Within PBEsol ΔSCF on r²SCAN+rVV10 geometries, an O atom (bonded to Ru) of intact adsorbed RuO4 on bare Ru(0001) (coverage 0.99 per nm²) (remark: its lab check passed, but had no case like this; partly dissociated, with a bond stretched by over 18%; at best metastable, as a reacted form is lower) is found to have an E_B(O 1s) (E_F = 0, calibrated to one experimental line) of 529.47 eV.
heavily doped InGaZnO4 (R3m) in which 3.1×10²¹ yttrium atoms per cm³ replace 25% of the zinc atoms (crystal with Ga and Zn in separate layers, periodic array of neutral dopants, at the undoped r2SCAN lattice, no spin-orbit coupling) was studied in LAK on r²SCAN geometries (remark: not checked against measurements), where its carrier group velocity at the Fermi surface divided by that of the pristine host band, corrected for the array's zone folding equals 1, its spectral weight of the unfolded band at the Fermi surface equals 93 %, its Y band character at E_F equals 2.9 % and its fraction of the band on the replaced host atom prior to doping, at the Fermi surface equals 2.0 %.
Within ωB97M-V//ωB97X-D3(BJ), the gas-phase dissociative ionization e⁻ + HfCl4(NMe3) → HfCl4⁺ + NMe3 + 2 e⁻ (remark: not checked against measurements) is found to have a reaction threshold energy from thermochemistry at 0 K of 12.52 eV.
The reaction Hf(acac)* + 3 F* → Hf vacancy + HfF3(acac)(g) at a top Hf atom (originally bonded to 5 F and 1 O) on amorphous HfO2 with 6.7 F per nm² (1.19 nm² cell) was studied in HSE06-D3(BJ)//r²SCAN+rVV10 (remark: not checked against measurements; a state may be metastable; one patch of a glass that a learned potential made; the surface is metastable, as it has a lower form), where its E_des(etch product) equals 4.17 eV.
The reaction [C2H3O2]* + AlMe2(OiPr) → Me* + [C2H3O2]AlMe(OiPr)* (AlMe2(OiPr) = isopropoxodimethylaluminium) at a full inhibitor layer of acetic acid (bound by AcOH + OH* → C2H3O2* + H2O; 5.4 per nm²) on a-Al2O3 with a surface OH coverage of 7.2 per nm² (1.11 nm² cell) was studied in r²SCAN+rVV10 (remark: one patch of a glass that a learned potential made; the reference layer relaxed to a lower form; the slab has a lower form), where its Bader net atomic charge of the reacting O at the saddle point equals -1.32 e and its Bader net atomic charge of the reacting C at the saddle point equals -0.79 e.
Within DD-PBE0, a water interstitial (H2O or 2 OH) in amorphous In-Ga-Zn oxide of atomic ratio In:Ga:Zn = 10:1:1 (at a site beside a void where it rests at charge 0 as two hydroxyls, with O bonded to In at 2.18 Å, In at 2.29 Å, In at 2.45 Å, and O bonded to Zn at 2.07 Å, In at 2.29 Å, In at 2.44 Å, Fermi level at the conduction band minimum, against water vapour) (remark: a learned potential made the glass; not checked against measurements, and a related check on crystals missed; without dispersion; one site in one model; includes a lasting rearrangement of the glass) is found to have an energy required to form the defect in charge state 0 of -1.23 eV.
Within r²SCAN+rVV10, HfCl4 adsorbate on a clean GaP(110) substrate (coverage 0.80 per nm², intact) is found to have a Bader net charge on the adsorbed molecule or its fragments of -0.09 e and a vacuum level shift ΔE_vac due to adsorption of 0.47 eV.
Within ωB97M-V//ωB97X-D3(BJ) (ωB97X-V for some structures), the gas-phase reaction MoOCl4 + SiH3OH → Mo(OSiH3)(OH)Cl4 (second reactant: a molecular model of a lone silanol, in its smallest model; surface modeled: silica) (remark: not checked against measurements) is found to have a Δ‡H at 298 K (singlet PES, referenced to separated reactants) of 104.5 kJ mol⁻¹.
the gas-phase dissociative ionization e⁻ + Ir(hfac)(cod) → Ir(cod)⁺ + hfac + 2 e⁻ (cod: 1,5-cyclooctadiene, hfac: hexafluoroacetylacetonato) was studied in r²SCAN-D4//ωB97X-D3(BJ) (remark: not checked against measurements), where its reaction threshold energy from thermochemistry at 0 K equals 11.30 eV.
Within DFT (r2SCAN), Sb on Pb's site in tetragonal PbTiO3 (space group P4mm) is found to have a d_NN(Sb–O) at q = +3 of 2.04 Å, a distance of the Sb atom from the lattice site, charge +3 of 0.39 Å, a d_NN(Sb–O) at q = +1 of 2.11 Å, a distance of the Sb atom from the lattice site, charge +1 of 0.38 Å, a d_NN(Sb–O) at q = 0 of 2.11 Å and a distance of the Sb atom from the lattice site, charge 0 of 0.39 Å.
The reaction PH2* → PH* + H* (decomposition of an adsorbed fragment; the group's H moves to a surface Si atom that is two bonds from its site, and its P atom bonds to a surface Si atom that is two bonds from its site) at the two atoms of one dimer (Si-PH2 and Ge-H) on otherwise clean Si(001)-2×1 (2.36 nm² cell) was studied in HSE06-D3(BJ)//r²SCAN+rVV10 (remark: r2SCAN+rVV10 missed its lab check on barriers; a bare dimer is flat rather than buckled in some state; a spin crossing wasn't calculated; its electronic state is in doubt), where its activation barrier equals 1.17 eV and its barrier for the reverse reaction equals 1.41 eV.
Within HSE06-D3(BJ)//r²SCAN+rVV10, the reaction O-H* + SiMe3(NHSiMe3) → O-SiMe2(NHSiMe3)* + CH4 (first ligand exchange) on α-cristobalite SiO2(101) at a hydroxyl coverage of 4.9 nm⁻² (one OH per silanol Si) (1.63 nm² cell) is found to have a computed HOMO–LUMO gap of the thin slab before reaction (including surface states) of 7.75 eV, a highest occupied orbital energy E_HOMO of the unreacted slab (vacuum level at zero) of -9.20 eV, a lowest unoccupied orbital energy of the unreacted slab on the vacuum scale of -1.44 eV, a computed band gap E_g of the thin slab with surface states at the transition-state geometry of 6.23 eV, a computed E_LUMO − E_HOMO of the thin slab after the step (surface states counted, any volatile product removed) of 6.10 eV and an energy of the slab's highest occupied state with respect to vacuum after reaction and desorption of any gaseous byproduct of -7.17 eV.